Crystal  System  Functional  Remark  Result
vacancy-compensated Sr-doped Pca2₁ Hf0.5Zr0.5O2, Sr on 3.12% of cation sites and vacancies on 1.56% of O sites  (001) layer under equibiaxial strain of +1%, one Zr16Hf15SrO63 special quasi-random cell, domain-wall-free switching with interchange of spacer and polar sublayers  PBEsol  not checked against measurements  transition-state energy for polarization switching, relative to the initial polar state 28.3 meV per formula unit; ΔE between final and initial polarization states, E_final − E_initial, with dopants kept on their original sites 15.9 meV per formula unit; Psp (half the switching charge along c) 46.4 μC/cm²
vacancy-compensated Er-doped Pca2₁ Hf0.5Zr0.5O2, Er on 6.25% of cation sites and vacancies on 1.56% of O sites  (111) layer under equibiaxial strain of -2%, one Hf15Zr15Er2O63 special quasi-random cell, domain-wall-free switching with interchange of spacer and polar sublayers  LDA  not checked against measurements  transition-state energy for polarization switching, relative to the initial polar state 40.0 meV per formula unit; ΔE between final and initial polarization states, E_final − E_initial, with dopants kept on their original sites 19.9 meV per formula unit; Psp (half the switching charge along c) 55.3 μC/cm²
w-ZnS:Ca with Ca at 8.33% of cation sites  zero stress, one Zn44Ca4S48 SQS supercell, best unconstrained minimum-energy path found for switching 48 f.u.  r2SCAN  not checked against measurements  transition-state energy for polarization switching, relative to the initial polar state 68.6 meV per formula unit
O-doped wurtzite AlN with O on 6.25% of anion sites and charge-compensating vacancies on 2.08% of cation sites  (0001) film at +1% biaxial strain, Al47N45O3 cell, uniform polarization reversal through the layered hexagonal structure  r2SCAN+rVV10  not checked against measurements  transition-state energy for polarization switching, relative to the initial polar state 330.2 meV per formula unit; ΔE between final and initial polarization states, E_final − E_initial, with dopants kept on their original sites 0.0 meV per formula unit
polar orthorhombic (Pca21) HfO2 with Tm on 6.25% of the cation sites and compensating vacancies on 1.56% of the O sites  stress-free, one quasi-random Hf30Tm2O63 cell, uniform polarization reversal with oxygen crossing the cation planes, through Pbcm  LDA  not checked against measurements  transition-state energy for polarization switching, relative to the initial polar state 164.0 meV per formula unit; ΔE between final and initial polarization states, E_final − E_initial, with dopants kept on their original sites 2.5 meV per formula unit; Psp (half the switching charge along c) 66.9 μC/cm²
polar orthorhombic Hf0.5Zr0.5O2 (space group Pca2_1) with 6.25% of the cations replaced by Al and 3.12% by W  fully relaxed, one Zr15Hf14Al2WO64 SQS, uniform switching through the tetragonal P4_2/nmc structure  r2SCAN+rVV10  not checked against measurements; the tetragonal structure is distorted  transition-state energy for polarization switching, relative to the initial polar state 33.6 meV per formula unit; ΔE between final and initial polarization states, E_final − E_initial, with dopants kept on their original sites 11.5 meV per formula unit; Psp (half the switching charge along c) 47.9 μC/cm²
polar orthorhombic Hf0.5Zr0.5O2 (space group 29) with a cation-site Ti fraction of 12.5%  Hf14Zr14Ti4O64 SQS (one configuration), (001) film strained biaxially by 0%, collective polarization reversal, o-t-o path  r2SCAN+rVV10  not checked against measurements; the tetragonal structure is distorted  transition-state energy for polarization switching, relative to the initial polar state 52.4 meV per formula unit; ΔE between final and initial polarization states, E_final − E_initial, with dopants kept on their original sites 3.6 meV per formula unit; Psp (half the switching charge along c) 53.3 μC/cm²